Simulation summary

According to HSE06 hybrid DFT, Sc4SbP2S in Cmmm has a computed band gap E_g of 0.00 eV.